Pd6TlTe2 in I4mm by r²SCAN+rVV10 => net spin moment 0.00 μB/atom
Ba3Pd2 in R-3m by r²SCAN => net spin moment 0.00 μB/atom
CsZr3RuSb3 in P63/m by r²SCAN+rVV10 (remark: the magnetic order is undecided) => net spin moment 0.07 μB/atom
Zn4Al4Mo3O16 in P63mc by r²SCAN => net spin moment 0.00 μB/atom
Cs2LiPS4 in C2 by r²SCAN => net spin moment 0.00 μB/atom
enargite-type Cu3PS4 by r²SCAN => net spin moment 0.00 μB/atom
Bi4CdSe7 in P-3m1 by vdW-DF3-opt2 => net spin moment 0.00 μB/atom
Cs2LiNbO4 in Cmc21 by r²SCAN+rVV10 => net spin moment 0.00 μB/atom
TiF2 in Fm-3m by r²SCAN+rVV10 => net spin moment 0.00 μB/atom
YCdSn in P4/nmm by r²SCAN => net spin moment 0.00 μB/atom
CaYSe4 in P4mm by optB86b-vdW => net spin moment 0.00 μB/atom
Y3C4H2 in Cmmm by r²SCAN => net spin moment 0.00 μB/atom
HgSbO3 in P-31m by r²SCAN+rVV10 => net spin moment 0.00 μB/atom
SbI3 in Pnma by r²SCAN+D4 => net spin moment 0.00 μB/atom
SnSb in R3m by r²SCAN+rVV10 => net spin moment 0.00 μB/atom
KCd2SbSe4 in C2 by r²SCAN+rVV10 => net spin moment 0.00 μB/atom
YTiO3Br in C2/m by r²SCAN => net spin moment 0.00 μB/atom
MoNiP2 in P63/mmc by r²SCAN => net spin moment 0.00 μB/atom
PtSiSb in P21/c by r²SCAN => net spin moment 0.00 μB/atom
LiScSi in P4/nmm by r²SCAN => net spin moment 0.00 μB/atom
double perovskite Ba2MgWO6 in Fm-3m by HSE => net spin moment 0.00 μB/atom
HgPtS2 in P21/c by r²SCAN+rVV10 => net spin moment 0.00 μB/atom
Bi4ZrTi2O12 in Aea2 by r²SCAN => net spin moment 0.00 μB/atom
ordered RbIn0.5Al0.5F3 in P-1 by r²SCAN+rVV10 => net spin moment 0.00 μB/atom